We ran LDA on r2SCAN+rVV10 geometries on a free-standing rock-salt (Fm-3m) ZnO(110) slab with 3 cation layers (bare surfaces) (remark: not checked against measurements) and found that its energy of the crystal that it was cut from relative to the bulk wurtzite (P63mc) phase is 216.6 meV per cation. When an extra Cl atom on the surface of free-standing puckered monolayer SnS is calculated with rev-vdW-DF2 (remark: not checked against measurements), the binding energy of the free neutral atom to the sheet (positive if bound) is 2.32 eV. We ran ωB97X-D3(BJ) on gaseous BMe(OH)2⁺ (doublet, cation of: dihydroxy(methyl)borane) and found that its lowest Hirshfeld spin population among the hydroxide ligands is 0.05 and its highest Hirshfeld spin population ρ_spin on a single OH ligand is 0.15. We ran r2SCAN+rVV10 on SiMe3(OMe) adsorbed on amorphous Al2O3 with 7.2 OH per nm² (coverage 0.90 per nm², intact) (remark: one small patch, and a learned potential made the glass; the surface is metastable, as it has a lower form) and found that its Bader net charge on the adsorbed molecule or its fragments is 0.00 e and its ΔE_vac on adsorption is -0.78 eV. We ran optB88-vdW//rev-vdW-DF2 on CO* on Al/Rh-terminated RhAl(110) (remark: the same calculation in rev-vdW-DF2 missed its lab check on binding energies) and found that its ΔG_ads (harmonic approximation, 200 °C, 10 Pa) is -0.66 eV, its ΔG_ads (harmonic approximation, 300 °C, 10 Pa) is -0.44 eV and its ΔG_ads (harmonic approximation, 400 °C, 10 Pa) is -0.21 eV. We ran ωB97M-V//ωB97X-D3(BJ) on the gas-phase dissociation W(O)Me⁺ → WMe + O⁺ (remark: not checked against measurements) and found that its D(0 K) is 13.49 eV. We ran r2SCAN meta-GGA on a Ga atom (bonded to 4 O at 1.81 to 1.89 Å) (the higher in coupling of 2 such) in low-density non-crystalline InGaZnO4 (mass density 5.24 g/cm³) (sample 2, generated by quenching, no defect introduced) (remark: such values missed their lab check; a learned potential made the glass) and found that its ⁷¹Ga QCC (C_Q) is 15.7 MHz and its EFG asymmetry parameter η is 0.72. We ran RPBE//rev-vdW-DF2 on surface-bound MoOBr2 on silicon-terminated tetragonal MoSi2(112) (remark: the same calculation in rev-vdW-DF2 missed its lab check on binding energies; some starts fell apart, so it may be short-lived) and found that its ΔG_ads (harmonic approximation, 200 °C, 10 Pa) is -1.21 eV, its ΔG_ads (harmonic approximation, 300 °C, 10 Pa) is -0.90 eV and its ΔG_ads (harmonic approximation, 400 °C, 10 Pa) is -0.60 eV. We ran rev-vdW-DF2 on the reaction 2 [IrCl3]2(g) + 18 SiH2I2(g) → Ir4Si5(s) + 9 SiI4(g) + 4 SiHCl3(g) + 16 H2(g) (remark: this method missed its lab check, putting depositions too far uphill) and found that its reaction energy (electronic) is -24.07 eV, its ΔG at 200 °C with each gas at 1 bar is -27.32 eV, its ΔG at 300 °C with each gas at 1 bar is -27.89 eV and its ΔG at 400 °C with each gas at 1 bar is -28.50 eV. When a free-standing (111) film of 2 cation layers cut from monoclinic (P21/c) ZrO2 (bare) is calculated with one-shot HSE06 on r2SCAN+rVV10 orbitals and geometries (remark: not checked against measurements; the k-mesh can miss a band edge), the bulk-referenced electron affinity (average of the two surfaces) is 2.62 eV. When SiH3I_ads → SiH2I_ads + H_ads on silicon-terminated NiSi2(111) is calculated with RPBE//rev-vdW-DF2, the TS energy vs. gas-phase reactant is 0.77 eV. We ran r2SCAN meta-GGA on a Zn atom (bonded to 3 O; to 4 O without the defect; 1.54 Å from the defect) at an O vacancy (charge 0; the missing O was bonded to 2 Ga and 1 Zn; nearest metals Zn at 1.5 Å, Ga at 1.6 Å, Ga at 2.3 Å, Ga at 2.5 Å and Ga at 3.4 Å) in amorphous InGaZnO_x (In/Ga/Zn molar ratio 2/1/1) (remark: not checked against measurements; a learned potential made the glass; with the core hole its sign may differ) and found that its initial-state Zn 1s core-level binding energy shift relative to the Zn average in the defect-free film is 0.73 eV and its initial-state contribution to the Zn 1s binding energy shift, referenced to the same atom with no defect present is 0.58 eV. When the reaction OctPO3H2 → C8H18O3P* + H* (by O-H scission, opening one of the surface's Si-N bonds; OctPO3H2 = octylphosphonic acid) on amorphous Si3N4 with 4.3 NH2 and 4.3 NH per nm² (2.33 nm² cell) is calculated with optB88-vdW//r2SCAN+rVV10 (remark: not checked against measurements; its edge-sharing tetrahedra may be unusually reactive; one patch of a glass that a learned potential made; the slab has a lower form), the reaction energy to the adsorbed products, relative to the separated reactants is -2.20 eV. We ran r2SCAN-D4//ωB97X-D3(BJ) on the gas-phase dissociative electron attachment e⁻ + Ni(CO)3(SMe2) → Ni(CO)3⁻ + Me2S (remark: not checked against measurements) and found that its minimum energy thermochemically required for the reaction at 0 K is -0.45 eV. When dissociative ionization of gaseous InF(NH2) to InF⁺ + NH2 + 2e⁻ by electron impact is calculated with r2SCAN-D4//ωB97X-D3(BJ) (remark: not checked against measurements), the minimum energy thermochemically required for the reaction at 0 K is 10.76 eV. When a Si dangling bond (backed by two C and one N) near the interface of nitrided SiO2 on 4H-SiC(11-20) (0.6 Å into the 4H-SiC from interface 1, total charge +1, reaction: Si-H + H on an anion → bare Si + H2) is calculated with r2SCAN meta-GGA (remark: one path at one site in one model; the same calculation in HSE06 missed its lab check), the forward energy barrier is 2.00 eV, the reverse barrier is 0.34 eV and the reaction energy is 1.66 eV.